DFT results

PBEsol gives neutral Va_{Sn} (site 2 of 2) in Sn2MgO5 (Cmc21, no. 36) (32-atom supercell, elemental reference states) (remark: doubtful: the cell isn't fully relaxed) a defect formation energy of 7.89 eV.

HSE06 gives neutral Va_{Ag} (16-fold site) in Ag5Sr (F-43m, no. 216) (supercell of 24 atoms) an electronic density of states near the Fermi level (within about 0.4 eV) of 0.307 states/eV per atom.

PBEsol gives a (110) film of PdAl (about 10 Å thick, with In for the outermost Al) (remark: doubtful) an electronic density of states near the Fermi level (within about 0.2 eV) of 0.426 states/eV per atom.

HSEsol predicts that Ge_{As} in Cu6BaAs2 (P4/mmm, no. 123) (substitution level 1/8) has an electronic density of states near the Fermi level (within about 0.4 eV) of 0.204 states/eV per atom.

r2SCAN predicts that K2HfH6 (P-62m) has an electron effective mass m* of 1.47 m_0.

HSE06 predicts that GaRh6Mo (P4/mmm, no. 123) has a calculated band gap of 0.00 eV.

PBEsol predicts that AlHg2CuS4 (I-4, no. 82) has a VRH shear modulus G of 23.73 GPa, a Young's modulus E in the Hill approximation of 64.24 GPa, a C11 of 93.85 GPa, a C12 of 64.70 GPa, a C13 of 63.29 GPa and a C33 of 88.28 GPa.

PBEsol predicts that a (110) film of Ta2W (about 9 Å thick ({611} on the underlying cubic axes), with Mn for the outermost W) has a work function Φ of 3.97 eV.

r2SCAN predicts that neutral Ge_{Hf} in HfGe2 (Cmcm, no. 63) (supercell of 30 atoms) has an electronic density of states near the Fermi level (within about 0.4 eV) of 0.244 states/eV per atom.

LDA predicts that Ga_{Pt} in α-Pt2Si (12.5% Ga doping) has an electronic density of states near the Fermi level (within about 0.4 eV) of 0.365 states/eV per atom.

rev-vdW-DF2 gives MnNaRb2H6 (P-3m1, no. 164) a total magnetic moment per atom of 0.20 μ_B/atom.

HSE06+D3(BJ) predicts that AgSeO3 (P21/m) has a calculated band gap of 0.00 eV.

r2SCAN predicts that neutral H_{i} in Fe2Lu (P63/mmc, no. 194) (in the iron-rich limit, using a cell of 36 atoms) (remark: doubtful: it includes the strain energy of another functional's geometry) has a defect formation energy of -0.15 eV.

HSE06 predicts that a neutral Zn-on-Hf antisite in HfZrZn2 (P4/mmm) (32-atom cell) has a calculated ε(lowest unoccupied) − ε(highest occupied) of 0.000 eV.

OFR2 predicts that Cr2Ti3C2N3 (R-3m, no. 166) has an electronic density of states near the Fermi level (within about 0.4 eV) of 0.391 states/eV per atom, a spin polarisation near the Fermi level of 23.91 % and a max. atomic spin moment ms of 2.383 Bohr magnetons.

PBEsol predicts that InHf5 (P4/mmm, no. 123) has a V/N of 21.5 Å³/atom.

HSE06 gives Se_{S} in a sheet of ordered InTe0.5S0.5 (substitution level 1/9) (remark: doubtful) an ionization potential of 6.19 eV.

BLYP predicts that Ba2FeNbO6 (Fm-3m) (remark: not the ground state) has a total magnetic moment per atom of 0.50 μ_B/atom.

HSE06 predicts that P_{O} (next to 1 Nb) in monoclinic NbInO4 (substitution level 1/16) has a lattice constant a of 4.944 Å, a lattice parameter b of 6.192 Å, a c lattice constant of 5.166 Å, a ⟨dNN⟩ at the dopant site of 2.401 Å and a lattice volume change on a per-atom basis of 9.217 %.

SCAN+rVV10 predicts that Pb2Sn2Ir (Pnc2, no. 30) has a reflectivity R(λ = 589 nm) of 59.74 %, a n(193 nm) of 0.840 and an extinction coefficient κ (λ = 193 nm) of 2.255.

HSE06 gives MnLiKCl6 (11-20) (P312, no. 149) (6.2 Å thick film) an E_vac − E_CBM of 5.77 eV.

vdW-DF-cx predicts that YCuS2 (P3m1) has an electron effective mass m* of 0.71 m_0.

WC predicts that the (0001) surface of IrCu2 (P-3m1) (6.3 Å film) has a calculated band gap of 0.00 eV.

r2SCAN gives Zn2RuTi3 (P4/mmm, no. 123) a lattice constant a of 3.100 Å, a c lattice constant of 9.322 Å, a density of 6.958 g cm⁻³, an average nearest-neighbor distance ⟨dNN⟩ of 2.679 Å and a shortest nearest-neighbor distance of 2.655 Å.

r2SCAN predicts that Sc_{Sr} in SrH4N2 (Fddd, no. 70) (substitution level 1/4) (remark: doubtful) has a net spin magnetization integrated over the cell of 0.333 Bohr magnetons and a max. atomic spin moment ms of 0.011 Bohr magnetons.

r2SCAN predicts that Sn8IrCoRu2Ca4 (Cm, no. 8) has a density of 7.378 g cm⁻³, an average nearest-neighbor distance ⟨dNN⟩ of 2.770 Å, a lattice constant a of 8.578 Å, a lattice parameter b of 15.00 Å, a c lattice constant of 5.873 Å and a conventional unit cell angle β of 111.4 deg.

LDA+SOC gives In3K2 (I4/mmm, no. 139) a V/N of 32.7 Å³/atom.

GFN1-xTB (tight binding) gives Si3Ge2Sn (I-4m2, no. 119) a C44 of 37.52 GPa, a Poisson's ratio from the Hill-averaged bulk and shear moduli of 0.311 and an empirical Vickers hardness estimate of 5.061 GPa.

HSE06 predicts that Co3Ru5 (P3m1, no. 156) (remark: doubtful: it includes the strain energy of another functional's geometry) has a heat of formation of 0.13 eV atom⁻¹.

HSE06 predicts that Sc_{Ta} (site 3 of 3) in Ru3Ta5 (P4/mmm, no. 123) (substitution level 1/20) (remark: doubtful: the cells may differ in a second way, such as a distortion that only some of them made, so their differences needn't come from the stated change) has an electronic density of states near the Fermi level (within about 0.4 eV) of 0.504 states/eV per atom.

vdW-DF-C09 gives CoCaLiH6 (F-43m, no. 216) (remark: without LO-TO splitting) a top zone-centre optical mode of 1875 cm-1.

r2SCAN predicts that CuPdTiHf (110) (P4mm, no. 99) (6.8 Å thick film) has a surface energy per unit area of 1.83 J/m2.